Computed values

When the band of the torsion of OH bonded to Hf (one mode per cell) at the reacting site after the step O-Hf(OMe)3* + H2O → O-Hf(OH)(OMe)2* + MeOH (earlier: Hf(OMe)4 monomer binds at O-H and loses OMe as MeOH) on α-cristobalite SiO2(101) with 4.9 single silanols per nm² (1.6 nm² cell) is calculated with r²SCAN+rVV10 (remark: not checked against measurements; the product may have lower forms; less sure, as it couples to atoms that were held), the infrared intensity (per cell, field normal to the surface) is 32 km/mol.